Simulation summary

- rhombohedral In2PAs (R3m, #160), (11-20) in-plane biaxial strain of +2.4%, no out-of-plane cell relaxation: MACE-MPA-0 (machine-learned potential) energy relative to the unstrained cell 13.36 meV/atom, mean in-plane stress, positive in tension 3.003 GPa
- alpha-quartz SiO2 (P3221, #154), -2% (0001) biaxial strain: non-SCC DFTB (tight binding) energy relative to the unstrained cell 2.466 meV/atom, mean in-plane stress, positive in tension -1.673 GPa
- rhombohedral titanium bismuth iron oxide (TiBiFe2O6) (R3, #146), +2% (0001) biaxial strain: CHGNet 0.3.0 (machine-learned potential) energy relative to the unstrained cell 6.090 meV/atom, mean in-plane stress, positive in tension 4.015 GPa
- monoclinic Sc2Au2O3Se3 (C2, #5), uniaxial [100] strain of -0.5%: DFT-PBEsol energy relative to the unstrained cell 0.176 meV/atom, uniaxial stress, positive in tension -0.659 GPa
- orthorhombic hafnium zirconium oxide (HfZrO4) (Cmmm, #65), (001) in-plane biaxial strain of +1.5%, no out-of-plane cell relaxation: DFT-PBE energy relative to the unstrained cell 6.924 meV/atom, mean in-plane stress, positive in tension 5.936 GPa
- trigonal magnesium zinc oxide (MgZn3O4) (P3m1, #156), -1% (10-10) biaxial strain: rigid-ion Morse (force field) energy relative to the unstrained cell 1.044 meV/atom, mean in-plane stress, positive in tension -1.413 GPa
- RuCoNi2Si8 (Cm), +3.6% shear strain between [100] and [010]: PET-OMat-S (machine-learned potential) energy relative to the unstrained cell 2.221 meV/atom, shear stress 1.476 GPa
- aluminum arsenide (AlAs), +4.5% [001]/[110] shear strain: GFN1-xTB (tight binding) energy relative to the unstrained cell 5.192 meV/atom, shear stress 1.710 GPa
- monoclinic W2Mo2S7Se (Cm, #8), (100) in-plane biaxial strain of +2.4%, no out-of-plane cell relaxation: PET-OMat-S+D3(BJ) (machine-learned potential) energy relative to the unstrained cell 16.45 meV/atom, mean in-plane stress, positive in tension 5.916 GPa
- Al2NP (P3m1), +2% biaxial strain in the (0001) plane, other dimensions held: DFT-PBEsol energy relative to the unstrained cell 9.088 meV/atom, mean in-plane stress, positive in tension 4.758 GPa
- CuPt-ordered Ga2PAs (R3m), -1% uniaxial strain along [11-20]: PET-OMAD-S (machine-learned potential) energy relative to the unstrained cell 0.796 meV/atom, uniaxial stress, positive in tension -1.149 GPa
- monoclinic lanthanum tantalum oxide (LaTa3O9) (C2/m, #12), uniaxial [010] strain of +2%: SevenNet-0 (machine-learned potential) energy relative to the unstrained cell 3.353 meV/atom, uniaxial stress, positive in tension 3.761 GPa